Computed values

According to DFT-r2SCAN, an In atom (bonded to 5 O; to 6 O without the defect; 2.56 Å from the defect) at an O vacancy holding one H (charge -1; as H on metal; the missing O was bonded to 2 In and 1 Zn; nearest metals In at 1.7 Å, Zn at 1.8 Å, In at 2.6 Å, Zn at 2.8 Å and In at 3.0 Å) in amorphous In-Zn oxide (In:Zn = 1:5) (remark: not checked against measurements; a learned potential made the glass; it may ionize in a larger cell; metals trap two of the electrons, and in HSE06 such forms are almost never as stable as charge +1; without the cell's charged background, about 0.2 eV higher per unit of positive charge; with the core hole its sign may differ) has an initial-state In 1s binding-energy shift (relative to its element's mean in the defect-free film) of -0.20 eV and an initial-state In 1s binding-energy shift (relative to the same atom without the defect) of 0.20 eV.